Calculated properties

## Sr₃Al₂Si₂ (strontium aluminum silicide) in Immm, No. 71, Sn on the Si site (Sn_Si), dopant: Sn, 10%
PBEsol results
D(E) averaged from about 0.4 eV below to about 0.4 eV above E_F: 0.365 states/eV per atom

## Ag₃GeS₄(110) surface in Pmn2₁, No. 31, d_slab = 10.2 Å
GAM results
remark: doubtful: the gap is so narrow that the bands may be crossed or inverted
calculated minimum direct band gap: 0.028 eV

## Hf₃Zr₂TaN₆ (hafnium zirconium tantalum nitride) in P3m1, No. 156, S on the N site (S_N) (site 5 of 6), site fraction 1/24
HSE06 results
D(E) averaged from about 0.4 eV below to about 0.4 eV above E_F: 0.218 states/eV per atom

## intermetallic TiNbNi₂Zn₂, slab cut parallel to the (101̄0) plane, approximately 15 Å thick, with Co on the outermost Ni sites
r2SCAN results
D(E) averaged from about 0.2 eV below to about 0.2 eV above E_F: 0.615 states/eV per atom
electron spin polarization in an energy window around E_F: -3.44 %
largest atomic spin magnetic moment: 1.611 Bohr magnetons

## Zn₂Cd₃MgTe₂S₄ in Cm, No. 8
PBEsol results
alloy formation enthalpy from the Cm parent compounds MgCd₃Zn₂S₆ and MgCd₃Zn₂Te₆: 24.66 meV atom⁻¹
harmonic mean of the directional hole effective masses: 0.322 mₑ

## Rb₂NaP (rubidium sodium phosphide) in P6₃/mmc, No. 194, neutral Rb vacancy (V_Rb), supercell of 32 atoms
r2SCAN+D4 results
remark: doubtful
total spin moment per cell: 0.111 Bohr magnetons
largest atomic spin magnetic moment: 0.104 Bohr magnetons

## K₃PdH₅ (potassium palladium hydride) in P4/mbm, No. 127, Ba on the K site (Ba_K) (10-fold site), site fraction 1/12
WC results
remark: doubtful: it includes the strain energy of another functional's geometry
substitutional energy: -0.3 eV

## ordered In₀.₅Al₀.₅Bi(110) surface in I4̄2d, No. 122, d_slab = 9.3 Å
LAK results
ionisation energy: 4.3 eV

## WTiC₂ (tungsten titanium carbide) in Pmm2, No. 25, Ta on the Ti site (Ta_Ti), site fraction 1/8
OFR2 results
remark: doubtful: it includes the strain energy of another functional's geometry
substitutional energy: -0.2 eV

## Hf₃S₂Se₂Te₂ in C2, No. 5, atomically thin sheet, number of layers: 1
rev-vdW-DF2 results
formation enthalpy: -1.2 eV per atom

## Ga7P2As2Sb3 in Cm, neutral Ga vacancy (site 6 of 7), 42-atom cell
HSE06 results
calculated E_LUMO − E_HOMO: 0.000 eV

## intermetallic Fe₅Al₈ in I4̄3m, No. 217, Pb on the Al site (Pb_Al) (11-fold site), site fraction 1/16
r2SCAN results
D(E) averaged from about 0.4 eV below to about 0.4 eV above E_F: 0.403 states/eV per atom
electron spin polarization in an energy window around E_F: -23.78 %
total spin moment per cell: 17.46 Bohr magnetons
largest atomic spin magnetic moment: 2.455 Bohr magnetons